compound; symmetry; case; functional; remark; work function Φ [eV]
tetragonal FeCo5 (110) surface; P4/mmm; d_slab = 10.4 Å; HSE06 hybrid DFT; doubtful: the run may have ended in a false, metastable or unconverged electronic or spin state; 4.18
HfSbTe4; C2/m; sheet, 2 layers; HSE06+D3(BJ); -; 5.36
orthorhombic Sc2ZnN (001) surface; Cmcm; d_slab = 6.6 Å; GGA-PBEsol; -; 3.46
TaW2; C2/m; (100) surface, 9.6 Å film; optPBE-vdW; -; 4.27